Calculated properties

compound, functional, remark, shortest d(Si–Ta) [Å]
substitutional Si on the Ta site 3.7 Å below the N-terminated ε-TaN(10-11) surface, rev-vdW-DF2, "metastable, as a structure with a displaced host atom lies lower", 2.63